compound, method, remark, result
a single Ru adatom on Cu(111) with Ta in a quarter of its top layer, RPBE, "not checked against measurements; the adatom is metastable, as it's lower once it enters or rearranges the surface; it may sink or react before it hops; the added element's arrangement is assumed", "hopping diffusion barrier E_hop along the lowest-barrier direction 0.593 eV; E_a (exchange mechanism, adatom with surface atom) 0.347 eV"
a single Pt adatom on W(110), PBEsol, the same calculation in r2SCAN+rVV10 missed its lab check on barriers, hopping diffusion barrier E_hop along the lowest-barrier direction 0.636 eV